Calculations on a neutral As vacancy (V_As) in Zr3Ni4Sb2As2 (Fmm2) (33-site supercell, all Δμ = 0 relative to the elemental phases) with r²SCAN+rVV10 yield a formation energy E_f of 5.3 eV.
With DFT-PBEsol, we obtain for a (110) slab of Sb2OS2 (Cmc21) (3.7 Å thick layer) a surface formation energy of 0.3 J/m2.
Calculations on a neutral Mg antisite on the Al site (Mg_Al) (next to 4 Al and 8 Li) in Li3MgAl4 (P-4m2) (32-site supercell, all Δμ = 0 relative to the elemental phases) with DFT (r2SCAN) yield a formation energy E_f of 0.1 eV.
With DFT-PBEsol, we obtain for a (100) slab of Ir3Co (Imm2) (5.4 Å thick layer) a DOS within ~0.2 eV of EF of 1.653 states/eV per atom, a near-EF spin polarization of -12.44 % and a largest local magnetic moment (spin contribution) of 1.736 Bohr magnetons.
Calculations on a neutral Se vacancy (V_Se) (site 2 of 5) in Hf2SnSSe5 (P3m1) (36-atom simulation cell) with r²SCAN+D3(BJ) (remark: doubtful: the moment doesn't fit the electron count, so bands are partly filled on this k-mesh) yield a net magnetic moment of the simulation cell (spin only) of 1.295 Bohr magnetons and a largest local magnetic moment (spin contribution) of 0.159 Bohr magnetons.
With hybrid DFT (HSE06), we obtain for substitutional Cu on the Ni site (Cu_Ni) (4-fold site) in La2RuNi3Si4 (P-4m2) (doped with 16.7% copper) a DOS within ~0.4 eV of EF of 0.388 states/eV per atom.
With MEAM (force field), we obtain for Mn2Fe5Co (P-6m2) (remark: without LO-TO splitting) a highest Γ-point phonon frequency of 291 cm⁻¹.
Calculations on a neutral Mg vacancy (V_Mg) (14-fold site) in Mg3AgIn (Pm-3m) (30-atom simulation cell) with hybrid DFT (HSE06) yield a DOS within ~0.4 eV of EF of 0.295 states/eV per atom.
With rev-vdW-DF2, we obtain for a neutral Pd vacancy (V_Pd) in Rh4PdAl5 (P4/mmm) (40-atom simulation cell) a DOS within ~0.4 eV of EF of 0.302 states/eV per atom.
With PET-OMat-S (machine-learned potential), we obtain for Ba2Cu3NiP8 (P-4m2) a shear sound speed (polycrystalline) of 2.813 km s⁻¹ and a θD from elastic constants of 351.4 K.
Calculations on substitutional Cr on the Sn site (Cr_Sn) in kesterite-type Cu2ZnSnSe4 (doped with 12.5% chromium) with r²SCAN+rVV10 yield a net magnetic moment of the simulation cell (spin only) of 2.007 Bohr magnetons and a largest local magnetic moment (spin contribution) of 2.926 Bohr magnetons.
Calculations on substitutional C on the N site (C_N) (site 1 of 2) in Mn2N (P-31m) (on 1 of 9 sublattice sites) with hybrid DFT (HSE06) yield a net magnetic moment of the simulation cell (spin only) of 55.16 Bohr magnetons and a largest local magnetic moment (spin contribution) of 3.231 Bohr magnetons.
With r²SCAN+D3(BJ)-ATM, we obtain for a neutral Se vacancy (V_Se) (site 4 of 4) in Ga3AlSe4 (P63mc) (48-site supercell, all Δμ = 0 relative to the elemental phases) a formation energy E_f of 3.3 eV.
Calculations on a slab cut parallel to the (100) plane of MgZrSb (slab thickness of about 11 Å, indexed in the ordered cell, Mg atoms nearest the surface replaced with Zn) with DFT (r2SCAN) yield a DOS within ~0.2 eV of EF of 0.346 states/eV per atom.
With DFT (r2SCAN), we obtain for a neutral N vacancy (V_N) in HfZrN2 (Pmmn) (32-atom simulation cell) an average outward relaxation of the first-neighbor shell around the defect of 0.035 angstrom and a largest atomic shift in the host crystal of 0.072 angstrom.
With DFT-PBEsol, we obtain for a neutral Lu vacancy (V_Lu) in LuScCu2O2Se2 (P4mm) (32-site supercell, all Δμ = 0 relative to the elemental phases) (remark: doubtful) a formation energy E_f of 6.9 eV.
Calculations on Te (Pm-3m) with r²SCAN+D3(BJ)+SOC yield a computed E_gap of 0.0 eV. Experiment gives Te (trigonal) a band gap of 0.33 eV (thermal gap).
With mBEEF, we obtain for a freestanding sheet of Ti2TeSe6 an ionization potential (IP) of 5.8 eV.
Calculations on a (10-10) slab of MnFeSi (P-62m) (10.9 Å thick layer) with hybrid DFT (HSE06) yield a magnetic moment of 1.8 μB/atom.
With SOGGA, we obtain for a neutral Co vacancy (V_Co) (next to 11 Co and 1 Ti) in TiCo8 (I4/mmm) (27-atom simulation cell) (remark: doubtful) a DOS within ~0.4 eV of EF of 1.183 states/eV per atom, a near-EF spin polarization of -62.31 %, a net magnetic moment of the simulation cell (spin only) of 31.97 Bohr magnetons and a largest local magnetic moment (spin contribution) of 1.573 Bohr magnetons.
With hybrid DFT (HSE06), we obtain for a neutral Ta vacancy (Vac_Ta) (site 1 of 5) in Ta5VC3 (P3m1) (36-atom simulation cell) a DOS within ~0.4 eV of EF of 0.287 states/eV per atom.
With DFT (r2SCAN), we obtain for a (11-20) slab of In2O3 (R-3) (11.1 Å thick layer) a surface formation energy of 1.3 J/m2.
Calculations on a slab cut parallel to the (101) plane of Hf5AlPb2 (thickness ~7 Å, Ge replacing the outermost Pb atoms) with DFT-PBEsol yield an average nearest-neighbor distance ⟨dNN⟩ of 2.830 angstrom, a distance between the outermost atomic planes of 6.226 angstrom and a first-neighbor distance from a substitutional site to the film's host atoms of 2.757 angstrom.
Calculations on substitutional Ga on the Pd site (Ga_Pd) in B2 PdAl (on 1 of 16 sublattice sites) with TM yield a DOS within ~0.4 eV of EF of 0.307 states/eV per atom.